Relaxed structures from a DFT study of these cases:
- an N vacancy with added 2 H near the interface of Al2SiO5 on GaN(0001)
- an N vacancy near the interface of Al2SiO5 on GaN(0001)

They can include metastable forms and reference structures, such as a clean host or a free molecule. Learned potentials proposed many of the starting structures, and made any amorphous part.

A periodic cell (Al30Ga75H6N74O76Si15, net moment 1 μB), relaxed in HSE06:
276
Lattice="11.4785 0 0 -0.4415 11.47 0 0.5053 -0.5656 23.5528" pbc="T T T"
N 3.583 0.932 0.019
N 0.461 1.67 0.046
N 0.986 10.146 0.032
N 2.69 3.969 0.079
N 8.064 5.558 0.072
N 10.272 7.854 0.058
N 7.229 8.608 0.051
N 9.371 10.88 0.073
Ga 8.456 0.736 0.503
Ga 5.377 1.504 0.489
Ga 7.564 3.739 0.543
Ga 3.629 7.541 0.531
Ga 10.678 3.01 0.636
Ga 4.501 4.522 0.574
Ga 1.41 5.301 0.619
Ga 9.864 6.011 0.603
Ga 6.686 6.829 0.624
Ga 0.576 8.339 0.644
Ga 5.842 9.84 0.563
Ga 2.809 10.565 0.583
Ga 2.236 2.198 0.676
Ga 8.929 9.09 0.719
Ga -0.343 11.388 0.705
N 8.455 0.698 2.478
N 5.385 1.454 2.466
N 7.585 3.745 2.508
N 4.501 4.504 2.541
N 3.605 7.566 2.52
N 5.836 9.891 2.522
N 2.744 10.624 2.541
N 2.28 2.199 2.596
N 10.675 2.986 2.578
N 1.414 5.299 2.566
N 9.811 6.044 2.557
N 6.71 6.818 2.576
N 0.547 8.337 2.573
N 8.932 9.109 2.631
N -0.363 11.388 2.619
Ga 6.698 0.198 3.166
Ga 3.632 0.933 3.178
Ga 0.516 1.71 3.231
Ga 8.898 2.476 3.17
Ga 5.82 3.233 3.157
Ga 2.739 4.003 3.177
Ga 11.129 4.772 3.199
Ga 8.031 5.531 3.172
Ga 4.934 6.294 3.161
Ga 1.872 7.067 3.212
Ga 10.257 7.821 3.214
Ga 7.142 8.602 3.197
Ga 4.068 9.345 3.159
Ga 0.986 10.122 3.212
Ga 9.333 10.907 3.216
N 6.693 0.196 5.127
N 3.613 0.937 5.128
N 8.908 2.47 5.125
N 5.817 3.232 5.115
N 2.731 3.996 5.13
N 11.126 4.764 5.142
N 8.028 5.531 5.127
N 4.934 6.299 5.116
N 7.136 8.606 5.147
N 4.06 9.354 5.117
N 0.524 1.707 5.17
N 1.854 7.066 5.151
N 10.24 7.833 5.156
N 0.958 10.127 5.153
N 9.335 10.904 5.158
Ga 11.548 -0.073 5.796
Ga 8.452 0.701 5.791
Ga 5.359 1.462 5.783
Ga 2.3 2.215 5.787
Ga 10.675 2.982 5.775
Ga 7.58 3.744 5.755
Ga 4.496 4.519 5.752
Ga 1.417 5.274 5.769
Ga 9.799 6.039 5.757
Ga 6.693 6.811 5.754
Ga 3.627 7.574 5.771
Ga 0.532 8.34 5.783
Ga 8.904 9.11 5.779
Ga 5.809 9.88 5.778
Ga 2.734 10.621 5.771
N 8.447 0.702 7.746
N 5.326 1.474 7.736
N 2.292 2.221 7.744
N 10.686 2.978 7.726
N 7.585 3.743 7.706
N 4.491 4.528 7.698
N 1.418 5.278 7.711
N 9.809 6.036 7.697
N 6.692 6.818 7.705
N 3.625 7.566 7.715
N 0.529 8.341 7.724
N 8.902 9.109 7.733
N 5.799 9.888 7.738
N 2.707 10.591 7.716
N 11.527 -0.07 7.752
Ga 5.801 3.265 8.348
Ga 11.139 4.764 8.333
Ga 8.031 5.545 8.293
Ga 1.863 7.061 8.347
Ga 10.241 7.825 8.326
Ga 6.659 0.221 8.359
Ga 0.533 1.708 8.38
Ga 8.924 2.487 8.358
Ga 2.744 4.019 8.365
Ga 4.933 6.293 8.376
Ga 7.128 8.601 8.355
Ga 4.04 9.332 8.38
Ga 0.931 10.128 8.368
Ga 9.317 10.889 8.398
Ga 3.571 0.9 8.462
N 8.064 5.58 10.22
N 6.603 0.289 10.305
N 0.604 1.701 10.348
N 8.971 2.508 10.321
N 5.84 3.35 10.286
N 2.749 4.06 10.327
N 11.163 4.761 10.283
N 4.938 6.301 10.328
N 1.861 7.067 10.277
N 10.263 7.816 10.26
N 7.108 8.617 10.306
N 0.87 10.14 10.348
N 4.029 9.32 10.358
N 9.27 10.899 10.379
Ga 7.619 3.821 10.835
Ga 9.824 6.043 10.824
Ga 2.682 10.616 10.829
Ga 8.393 0.757 10.935
Ga 5.26 1.61 10.932
Ga 2.483 2.204 10.856
Ga 1.424 5.312 10.936
Ga 6.707 6.806 10.886
Ga 0.532 8.318 10.885
Ga 5.803 9.934 10.89
Ga 11.473 -0.036 10.993
Ga 10.752 3.001 10.953
Ga 4.497 4.556 11.036
Ga 8.897 9.046 10.97
Ga 3.596 7.516 11.066
H 3.307 0.043 12.057
H 9.047 8.694 12.457
O 2.254 2.135 12.73
O 7.612 3.839 12.686
O 9.806 5.682 12.671
O 6.851 6.411 12.673
O 0.917 8.256 12.684
O 5.84 10.222 12.69
O 8.345 1.075 12.815
O 5.523 1.824 12.812
O 1.163 5.46 12.838
O 3.551 6.918 12.794
O 11.104 0.377 12.869
O 11.111 3.152 12.869
O 4.196 4.13 12.896
H 4.425 9.753 13.141
Al 7.15 2.284 13.408
Al 0.652 1.777 13.475
Al 11.131 4.827 13.472
Al 8.22 5.43 13.478
O 3.52 9.57 13.478
Al 3.894 2.145 13.563
Al 9.529 0.199 13.849
Al 2.185 6.589 13.779
O 8.135 10.109 13.964
Si 0.55 8.803 14.144
Si 6.474 10.056 14.158
Al 6.38 6.994 14.301
O 3.591 0.66 14.418
Si 4.288 4.698 14.426
O 10.498 8.859 14.485
O 1.342 10.169 14.496
O 8.161 7.007 14.605
Si 2.927 10.578 14.567
O 6.043 8.607 14.695
O 8.805 4.475 14.846
O 5.565 5.546 14.834
Al 8.83 8.625 14.821
O 1.171 7.508 15.008
O 0.872 1.712 15.148
O 7.149 2.389 15.086
O 4.056 3.17 15.104
O 2.977 5.474 15.093
O 6.459 -0.326 15.22
O 11.215 5.258 15.253
O 9.757 0.77 15.431
Si 9.789 4.771 16.015
O 3.554 10.294 16.083
Al 0.119 6.78 16.394
O 8.57 9.273 16.369
Al 1.099 0.86 16.565
Si 6.698 2.448 16.576
Al 5.611 -0.343 16.733
O 5.319 1.553 16.848
Al 3.65 2.47 16.787
O 10.128 3.388 16.843
O 9.712 6.129 16.94
Al 9.503 1.361 16.984
O 1.793 3.55 16.998
Al 2.795 5.093 16.963
O 0.816 10.641 16.956
O 6.64 3.902 17.215
O 2.719 1.05 17.304
O 11.198 8.198 17.336
O 1.48 6.232 17.399
O 7.792 1.614 17.529
Al 2.666 10.722 17.572
Al 0.244 3.265 17.703
O 4.048 3.956 17.724
O 3.895 6.656 17.703
O 6.711 6.791 17.741
Si 8.14 9.716 17.803
O 6.525 10.154 17.792
O 11.317 1.409 17.862
Si 0.398 9.449 17.986
O 9.375 -0.268 18.192
Al 8.44 6.741 18.21
O 2.019 9.096 18.283
O 4.233 10.922 18.361
Si 5.325 6.929 18.533
Al 2.414 7.358 18.464
Al 5.601 4.121 18.588
O 8.467 8.456 18.773
Al 10.739 0.167 19.236
O 11.32 4.115 19.159
O 11.199 10.191 19.212
O 8.836 5.318 19.253
O 4.98 8.335 19.285
Al 5.466 10.09 19.268
Al 7.544 1.741 19.395
O 9.168 2.554 19.444
O 6.202 2.833 19.629
O 5.385 5.611 19.551
Si 9.765 4.098 19.653
O 7.128 0.087 19.997
O 2.063 6.959 20.055
O 10.68 0.915 20.888
O 5.366 10.034 21.112
O 1.733 -0.37 21.287
O 7.664 2.007 21.338
O 1.418 2.573 21.301
O 10.122 3.825 21.281
O 2.32 4.732 21.312
O 9.385 7.31 21.297
O 4.608 2.634 21.402
O 6.348 7.503 21.355
O 2.929 9.058 21.364
O 8.046 9.844 21.357
Al 9.435 2.157 21.531
Si 6.236 2.951 21.511
O 6.686 4.493 21.495
Al 5.658 5.886 21.514
O 0.281 6.032 21.473
Si 2.411 6.359 21.5
O 4.044 6.691 21.504
Al 4.606 8.447 21.541
O 0.235 8.647 21.451
Si 6.774 10.802 21.502
Al 0.459 4.24 21.573
Al 0.827 0.997 21.746
Al 7.925 8.133 21.713
Al 3.047 3.213 21.79
Si 1.516 9.597 21.812
Si 10.869 7.321 21.857
H 4.04 0.366 22.554
H 8.525 5.004 22.607
H 9.869 10.236 22.609
N 7.184 -0.332 23.261
N 9.46 1.94 23.424
N 6.308 2.699 23.409
N 2.307 6.53 23.365
N 11.683 4.176 23.508
N 5.466 5.723 23.528
N 4.623 8.746 23.498

A periodic cell (Al30Ga75H6N74O76Si15, charge +1), relaxed in HSE06:
276
Lattice="11.4785 0 0 -0.4415 11.47 0 0.5053 -0.5656 23.5528" pbc="T T T"
N 3.587 0.94 0.033
N 0.993 10.154 0.043
N 0.468 1.676 0.056
N 2.696 3.977 0.089
N 8.072 5.569 0.076
N 10.279 7.864 0.069
N 7.233 8.621 0.06
N 9.379 10.886 0.083
Ga 8.46 0.74 0.501
Ga 5.384 1.512 0.493
Ga 7.572 3.749 0.541
Ga 3.635 7.551 0.545
Ga 10.685 3.015 0.642
Ga 4.508 4.532 0.575
Ga 1.417 5.312 0.625
Ga 9.871 6.023 0.611
Ga 6.692 6.84 0.628
Ga 5.845 9.85 0.571
Ga 2.813 10.574 0.596
Ga 2.242 2.206 0.686
Ga 0.582 8.351 0.657
Ga 8.935 9.098 0.728
Ga -0.334 11.394 0.718
N 8.468 0.705 2.482
N 5.396 1.465 2.477
N 7.598 3.759 2.51
N 4.511 4.52 2.547
N 3.614 7.585 2.54
N 5.841 9.9 2.536
N 2.29 2.21 2.611
N 10.687 2.996 2.587
N 1.424 5.317 2.576
N 9.824 6.059 2.568
N 6.72 6.83 2.584
N 0.56 8.356 2.592
N 8.943 9.119 2.644
N 2.755 10.639 2.558
N -0.346 11.394 2.637
Ga 5.833 3.25 3.15
Ga 6.712 0.206 3.167
Ga 3.644 0.945 3.189
Ga 0.526 1.718 3.24
Ga 8.908 2.486 3.165
Ga 2.749 4.019 3.176
Ga 11.14 4.785 3.2
Ga 8.043 5.545 3.172
Ga 4.943 6.311 3.166
Ga 1.882 7.083 3.227
Ga 10.272 7.836 3.227
Ga 7.151 8.613 3.203
Ga 4.074 9.364 3.183
Ga 1.006 10.137 3.24
Ga 9.349 10.917 3.222
N 6.715 0.201 5.134
N 8.921 2.481 5.124
N 5.834 3.257 5.111
N 2.742 4.017 5.135
N 11.14 4.778 5.147
N 8.045 5.549 5.131
N 4.943 6.322 5.128
N 3.632 0.959 5.152
N 0.536 1.714 5.187
N 1.867 7.088 5.175
N 10.267 7.853 5.176
N 7.149 8.619 5.159
N 4.061 9.384 5.158
N 0.998 10.149 5.196
N 9.362 10.912 5.171
Ga 7.599 3.761 5.744
Ga 4.508 4.538 5.743
Ga 11.572 -0.07 5.818
Ga 8.477 0.71 5.784
Ga 5.392 1.483 5.759
Ga 2.309 2.24 5.779
Ga 10.685 2.997 5.767
Ga 1.427 5.294 5.77
Ga 9.816 6.056 5.757
Ga 6.707 6.824 5.755
Ga 3.639 7.596 5.792
Ga 0.555 8.366 5.816
Ga 8.918 9.12 5.783
Ga 5.822 9.887 5.79
Ga 2.759 10.663 5.84
N 8.481 0.703 7.742
N 5.392 1.501 7.712
N 2.293 2.256 7.747
N 10.693 2.99 7.722
N 7.609 3.759 7.7
N 4.5 4.546 7.696
N 1.426 5.301 7.718
N 9.829 6.053 7.702
N 6.703 6.823 7.712
N 3.636 7.6 7.747
N 8.917 9.112 7.742
N 11.564 -0.08 7.789
N 0.564 8.385 7.774
N 5.807 9.884 7.759
N 2.756 10.697 7.848
Ga 6.7 0.211 8.329
Ga 8.934 2.492 8.347
Ga 5.829 3.297 8.32
Ga 11.149 4.774 8.33
Ga 8.05 5.557 8.288
Ga 10.263 7.838 8.329
Ga 3.647 1.043 8.443
Ga 0.525 1.715 8.357
Ga 2.752 4.051 8.358
Ga 4.944 6.307 8.376
Ga 1.878 7.074 8.364
Ga 7.146 8.599 8.357
Ga 4.048 9.361 8.445
Ga 9.342 10.885 8.402
Ga 0.99 10.16 8.464
N 8.063 5.556 10.218
N 6.64 0.232 10.276
N 0.557 1.679 10.327
N 8.96 2.493 10.314
N 5.825 3.307 10.265
N 2.749 4.048 10.33
N 11.163 4.748 10.284
N 4.952 6.258 10.335
N 1.873 7.046 10.299
N 10.267 7.796 10.266
N 7.126 8.588 10.316
N 4.045 9.269 10.429
N 9.289 10.873 10.384
N 0.942 10.129 10.483
Ga 5.296 1.528 10.798
Ga 2.366 2.219 10.783
Ga 7.607 3.799 10.825
Ga 9.818 6.023 10.828
Ga 8.414 0.736 10.925
Ga 10.726 2.996 10.947
Ga 1.416 5.297 10.946
Ga 6.717 6.78 10.89
Ga 0.523 8.277 10.899
Ga 5.832 9.893 10.895
Ga 11.477 -0.062 11.022
Ga 4.505 4.518 11.035
Ga 8.909 9.026 10.98
Ga 3.621 7.444 11.084
Ga 2.705 10.318 11.298
H 3.461 0.266 11.778
H 9.058 8.671 12.465
O 5.428 1.792 12.681
O 2.248 2.103 12.656
O 7.563 3.811 12.672
O 9.782 5.652 12.673
O 6.834 6.389 12.677
O 0.928 8.218 12.697
O 5.78 10.216 12.698
O 8.293 1.048 12.8
O 1.158 5.44 12.845
O 3.548 6.947 12.845
O 11.074 0.376 12.87
O 11.108 3.14 12.855
O 4.174 4.114 12.898
H 4.404 9.866 13.037
O 3.414 9.736 13.234
Al 7.067 2.249 13.356
Al 0.64 1.766 13.457
Al 3.859 2.161 13.542
Al 11.118 4.811 13.473
Al 8.191 5.4 13.482
Al 9.489 0.194 13.849
Al 2.17 6.565 13.801
O 8.103 10.087 13.943
Si 0.522 8.766 14.15
Si 6.449 10.035 14.157
Al 6.356 6.978 14.305
O 3.549 0.676 14.391
Si 4.273 4.682 14.435
O 1.309 10.153 14.442
O 10.472 8.838 14.465
Si 2.873 10.603 14.523
O 8.132 6.997 14.611
O 5.979 8.592 14.673
O 8.772 4.447 14.849
O 5.553 5.525 14.833
Al 8.81 8.61 14.823
O 7.026 2.378 15.031
O 1.149 7.491 15.026
O 0.882 1.688 15.123
O 4.033 3.151 15.096
O 2.962 5.457 15.101
O 6.437 -0.334 15.202
O 11.194 5.234 15.247
O 9.728 0.776 15.421
Si 9.768 4.746 16.01
O 3.532 10.245 15.992
Al 0.09 6.748 16.417
O 8.553 9.296 16.351
Si 6.662 2.437 16.549
Al 1.078 0.838 16.551
Al 5.612 -0.352 16.725
O 5.293 1.532 16.846
Al 3.619 2.454 16.792
O 10.12 3.36 16.827
O 9.699 6.105 16.933
O 0.791 10.606 16.905
Al 9.491 1.365 16.983
O 1.794 3.517 16.99
Al 2.788 5.076 16.978
O 6.615 3.89 17.191
O 2.707 1.005 17.268
O 11.165 8.178 17.335
O 1.463 6.206 17.409
O 7.771 1.611 17.493
Al 2.648 10.675 17.509
Al 0.238 3.247 17.694
O 4.037 3.937 17.727
O 3.88 6.636 17.7
O 6.701 6.778 17.727
O 11.316 1.395 17.847
Si 8.133 9.72 17.797
O 6.518 10.157 17.781
Si 0.379 9.434 17.966
O 9.365 -0.265 18.191
Al 8.426 6.73 18.211
O 2.002 9.073 18.244
O 4.211 10.868 18.302
Si 5.317 6.918 18.526
Al 2.403 7.341 18.466
Al 5.596 4.114 18.581
O 8.46 8.451 18.753
O 11.31 4.116 19.131
Al 10.735 0.163 19.238
O 11.204 10.194 19.192
O 8.828 5.311 19.252
O 4.977 8.326 19.267
Al 5.45 10.078 19.256
Al 7.54 1.741 19.38
O 9.167 2.546 19.413
O 5.382 5.605 19.547
O 6.204 2.837 19.624
Si 9.763 4.09 19.642
O 7.105 0.092 19.984
O 2.06 6.961 20.062
O 10.683 0.915 20.887
O 5.357 10.033 21.101
O 1.734 -0.368 21.292
O 7.67 2.008 21.329
O 1.419 2.58 21.31
O 10.129 3.814 21.267
O 2.319 4.739 21.326
O 9.385 7.322 21.306
O 8.039 9.854 21.348
O 4.612 2.64 21.406
O 6.348 7.512 21.36
O 2.927 9.055 21.372
Al 9.439 2.151 21.537
Si 6.241 2.956 21.509
O 6.689 4.498 21.497
Al 5.662 5.892 21.517
O 0.274 6.034 21.481
Si 2.416 6.367 21.509
O 4.048 6.694 21.508
O 0.235 8.654 21.459
Si 6.763 10.808 21.492
Al 0.46 4.245 21.59
Al 4.605 8.451 21.558
Al 7.925 8.144 21.721
Al 0.831 1.001 21.752
Al 3.051 3.22 21.797
Si 1.517 9.602 21.821
Si 10.87 7.328 21.865
H 4.042 0.373 22.567
H 8.535 5.019 22.611
H 9.887 10.24 22.619
N 7.183 -0.327 23.259
N 9.466 1.945 23.428
N 6.316 2.706 23.412
N 2.312 6.54 23.376
N 11.687 4.184 23.52
N 5.471 5.734 23.536
N 4.626 8.755 23.51

A periodic cell (Al30Ga75H6N74O76Si15, charge -1), relaxed in HSE06:
276
Lattice="11.4785 0 0 -0.4415 11.47 0 0.5053 -0.5656 23.5528" pbc="T T T"
N 3.583 0.925 0.011
N 0.46 1.665 0.04
N 7.23 8.599 0.043
N 0.985 10.138 0.025
N 2.689 3.963 0.074
N 8.064 5.549 0.069
N 10.271 7.846 0.051
N 9.368 10.873 0.065
Ga 8.456 0.732 0.504
Ga 5.377 1.497 0.489
Ga 7.563 3.731 0.546
Ga 3.63 7.532 0.525
Ga 10.677 3.003 0.637
Ga 4.5 4.514 0.576
Ga 1.409 5.292 0.621
Ga 9.864 6.003 0.602
Ga 6.686 6.821 0.623
Ga 0.575 8.33 0.638
Ga 5.844 9.832 0.558
Ga 2.81 10.557 0.577
Ga 2.235 2.191 0.673
Ga 8.928 9.084 0.716
Ga -0.346 11.383 0.698
N 8.455 0.692 2.474
N 5.385 1.445 2.458
N 7.584 3.735 2.508
N 4.5 4.492 2.538
N 3.604 7.551 2.506
N 5.84 9.883 2.51
N 2.743 10.612 2.529
N 2.279 2.189 2.588
N 10.674 2.978 2.575
N 1.413 5.286 2.562
N 9.81 6.032 2.553
N 6.71 6.809 2.571
N 0.544 8.323 2.56
N 8.932 9.101 2.624
N -0.369 11.383 2.607
Ga 4.072 9.331 3.144
Ga 6.697 0.19 3.167
Ga 3.631 0.923 3.174
Ga 0.517 1.702 3.233
Ga 8.899 2.467 3.178
Ga 5.819 3.221 3.164
Ga 2.739 3.99 3.185
Ga 11.129 4.762 3.205
Ga 8.03 5.521 3.176
Ga 4.934 6.282 3.162
Ga 1.871 7.055 3.208
Ga 10.254 7.811 3.213
Ga 7.142 8.593 3.199
Ga 0.977 10.111 3.197
Ga 9.331 10.9 3.218
N 6.691 0.188 5.121
N 3.612 0.919 5.112
N 8.911 2.461 5.129
N 5.816 3.217 5.114
N 2.733 3.979 5.131
N 11.126 4.752 5.143
N 8.026 5.519 5.126
N 4.936 6.282 5.11
N 1.853 7.051 5.14
N 10.233 7.82 5.148
N 7.137 8.597 5.143
N 4.071 9.331 5.087
N 0.938 10.111 5.123
N 0.528 1.699 5.166
N 9.33 10.898 5.155
Ga 2.726 10.589 5.727
Ga 11.546 -0.078 5.797
Ga 8.446 0.692 5.803
Ga 5.349 1.445 5.798
Ga 2.307 2.194 5.808
Ga 10.68 2.969 5.791
Ga 7.578 3.731 5.766
Ga 4.497 4.504 5.763
Ga 1.42 5.26 5.776
Ga 9.797 6.028 5.763
Ga 6.693 6.803 5.759
Ga 3.627 7.56 5.765
Ga 0.528 8.327 5.775
Ga 8.903 9.103 5.784
Ga 5.807 9.873 5.778
N 2.685 10.512 7.622
N 11.523 -0.067 7.744
N 5.307 1.458 7.737
N 10.697 2.965 7.737
N 7.584 3.733 7.711
N 4.495 4.515 7.702
N 1.421 5.261 7.711
N 9.806 6.026 7.698
N 6.694 6.816 7.704
N 3.626 7.541 7.7
N 0.516 8.315 7.704
N 8.903 9.108 7.732
N 5.799 9.888 7.73
N 8.438 0.698 7.753
N 2.314 2.191 7.755
Ga 11.142 4.756 8.341
Ga 8.027 5.538 8.301
Ga 1.862 7.052 8.343
Ga 10.237 7.818 8.332
Ga 0.92 10.107 8.341
Ga 6.64 0.227 8.384
Ga 0.563 1.699 8.414
Ga 8.929 2.482 8.369
Ga 5.795 3.243 8.366
Ga 2.747 3.993 8.382
Ga 4.933 6.283 8.379
Ga 7.125 8.605 8.358
Ga 4.032 9.316 8.361
Ga 9.318 10.892 8.408
Ga 3.552 0.787 8.494
N 8.07 5.597 10.225
N 6.57 0.329 10.326
N 8.984 2.517 10.327
N 5.861 3.38 10.294
N 2.75 4.102 10.33
N 11.163 4.769 10.29
N 4.942 6.326 10.324
N 1.857 7.088 10.27
N 10.266 7.826 10.262
N 7.111 8.639 10.307
N 4.026 9.327 10.329
N 0.846 10.141 10.304
N 0.658 1.718 10.381
N 9.269 10.921 10.385
Ga 2.704 10.782 10.601
Ga 7.63 3.833 10.839
Ga 9.83 6.057 10.826
Ga 8.373 0.771 10.938
Ga 1.427 5.336 10.929
Ga 6.708 6.826 10.881
Ga 0.546 8.352 10.879
Ga 5.778 9.96 10.876
Ga 11.497 -0.023 10.987
Ga 5.18 1.681 11.004
Ga 2.599 2.247 10.968
Ga 10.777 2.999 10.959
Ga 4.503 4.583 11.027
Ga 8.901 9.065 10.966
Ga 3.595 7.557 11.053
H 3.217 -0.016 12.003
H 9.054 8.711 12.456
O 7.637 3.858 12.694
O 9.812 5.712 12.679
O 6.851 6.427 12.672
O 0.913 8.258 12.69
O 5.839 10.215 12.686
O 8.358 1.088 12.822
O 2.218 2.226 12.83
O 1.164 5.476 12.837
O 3.552 6.942 12.782
O 11.11 0.386 12.881
O 5.563 1.854 12.885
O 11.08 3.167 12.888
O 4.212 4.164 12.895
H 4.413 9.771 13.128
Al 7.183 2.307 13.43
Al 0.63 1.802 13.504
Al 11.134 4.845 13.467
Al 8.225 5.452 13.474
O 3.531 9.573 13.509
Al 3.9 2.16 13.56
Al 9.534 0.201 13.843
Al 2.183 6.618 13.76
O 8.131 10.116 13.966
Si 0.552 8.819 14.145
Si 6.468 10.064 14.152
Al 6.379 7.009 14.296
O 3.584 0.682 14.436
Si 4.292 4.72 14.422
O 10.501 8.871 14.499
O 1.339 10.183 14.51
O 8.161 7.022 14.605
Si 2.926 10.597 14.565
O 6.047 8.618 14.709
O 5.564 5.569 14.846
Al 8.829 8.639 14.815
O 8.793 4.502 14.855
O 1.175 7.524 15.012
O 7.215 2.391 15.115
O 4.067 3.193 15.109
O 2.977 5.494 15.089
O 6.459 -0.318 15.22
O 0.815 1.728 15.187
O 11.212 5.271 15.257
O 9.746 0.748 15.438
Si 9.786 4.784 16.016
O 3.55 10.312 16.09
Al 0.126 6.791 16.386
O 8.575 9.264 16.376
Al 1.096 0.86 16.576
Si 6.709 2.451 16.583
Al 5.607 -0.339 16.725
O 5.325 1.559 16.843
Al 3.655 2.476 16.772
O 10.119 3.393 16.842
Al 2.795 5.096 16.947
O 9.711 6.135 16.949
Al 9.497 1.364 16.976
O 1.79 3.561 16.992
O 0.82 10.645 16.973
O 6.641 3.903 17.226
O 2.719 1.061 17.309
O 11.204 8.197 17.349
O 1.484 6.238 17.396
O 7.793 1.613 17.546
Al 2.667 10.731 17.577
Al 0.24 3.267 17.687
O 4.043 3.956 17.727
O 3.898 6.661 17.704
O 6.713 6.793 17.75
Si 8.14 9.714 17.804
O 6.523 10.15 17.792
O 11.31 1.411 17.871
Si 0.403 9.449 17.998
O 9.371 -0.273 18.198
Al 8.443 6.743 18.211
O 2.024 9.099 18.294
O 4.234 10.929 18.367
Si 5.325 6.928 18.537
Al 2.416 7.359 18.461
Al 5.594 4.115 18.591
O 8.465 8.456 18.78
Al 10.736 0.168 19.234
O 11.319 4.109 19.152
O 11.197 10.192 19.22
O 8.838 5.318 19.258
O 4.979 8.333 19.293
Al 5.467 10.091 19.266
Al 7.544 1.739 19.399
O 9.167 2.554 19.456
O 6.199 2.828 19.632
O 5.382 5.607 19.553
Si 9.768 4.097 19.652
O 7.129 0.084 20
O 2.065 6.954 20.053
O 10.679 0.912 20.888
O 5.367 10.031 21.111
O 1.734 -0.375 21.284
O 7.663 2.002 21.34
O 1.419 2.567 21.296
O 10.126 3.824 21.28
O 2.322 4.725 21.305
O 9.387 7.306 21.29
O 6.35 7.496 21.349
O 4.607 2.627 21.402
O 0.237 8.639 21.444
O 2.93 9.055 21.358
O 8.046 9.838 21.355
Al 9.435 2.156 21.528
Si 6.235 2.946 21.512
O 6.688 4.487 21.492
Al 5.66 5.88 21.512
O 0.281 6.025 21.466
Si 2.413 6.352 21.497
O 4.045 6.685 21.5
Al 4.607 8.441 21.531
Si 6.775 10.797 21.502
Al 0.461 4.234 21.571
Al 0.825 0.992 21.742
Al 7.927 8.126 21.707
Al 3.047 3.208 21.787
Si 1.516 9.592 21.808
Si 10.87 7.314 21.852
H 4.041 0.361 22.546
H 8.523 4.993 22.604
H 9.862 10.231 22.601
N 7.185 -0.337 23.258
N 9.46 1.935 23.42
N 6.307 2.693 23.406
N 2.307 6.521 23.357
N 11.684 4.169 23.504
N 5.466 5.714 23.521
N 4.625 8.738 23.489
